DFT results

VNbO₅ (space group P4/nmm, No. 129) by r²SCAN+D3(BJ) -> lowest optical phonon at the zone centre (negative if imaginary) -39.31 cm⁻¹
RaAl₂Br₆ (space group R3, No. 146), in the unit cell of RaGa₂Br₆ by HSE06+D3(BJ) -> lowest optical phonon at the zone centre (negative if imaginary) 24.18 cm⁻¹
MgIrZn2 (space group I-4m2) by PET-OMat-S (machine-learned potential) -> lowest optical phonon at the zone centre (negative if imaginary) 108.1 cm⁻¹
TiV₄W (space group F-43m, No. 216), biaxially strained by -2% in the (001) plane by SevenNet-l3i5 (machine-learned potential) -> lowest optical phonon at the zone centre (negative if imaginary) 111.3 cm⁻¹
Cd₃HgSTe₃ (space group Pm, No. 6) by DFT-PBEsol -> lowest optical phonon at the zone centre (negative if imaginary) 20.37 cm⁻¹
Ag₂Au (space group I4/mmm, No. 139), biaxially strained by +2% in the (001) plane by DFT-PBEsol -> lowest optical phonon at the zone centre (negative if imaginary) 91.86 cm⁻¹
Sr₂SeS₂ (space group C2/m, No. 12) by DFT-PBEsol -> lowest optical phonon at the zone centre (negative if imaginary) 76.23 cm⁻¹
YHOSe (space group P21/m) by r²SCAN+D3(BJ) -> lowest optical phonon at the zone centre (negative if imaginary) 97.58 cm⁻¹, mean electronic relative permittivity 5.026, long-wavelength refractive index (mean over directions) 2.242
ordered GaP₀.₈Sb₀.₂ (space group Cm, No. 8) by GFN1-xTB (tight binding) -> lowest optical phonon at the zone centre (negative if imaginary) 43.36 cm⁻¹
BaPd₂Sb (space group R-3m, No. 166) by DFT-PBEsol -> lowest optical phonon at the zone centre (negative if imaginary) 54.03 cm⁻¹, resistivity from phonons at 300 K (in the basal plane) 18.99 μΩ cm, resistivity from phonons at 300 K (along c) 569.2 μΩ cm, electron-phonon coupling constant λ 0.462, electrons' mean free path at 300 K 6.373 nm
CaMgZnAl (space group F-43m), at 1.5 GPa by DFT-HSE06 -> lowest optical phonon at the zone centre (negative if imaginary) 120.9 cm⁻¹
FeNiZn₂ (space group P4/mmm, No. 123) by DFT-HSE06 -> lowest optical phonon at the zone centre (negative if imaginary) 110.3 cm⁻¹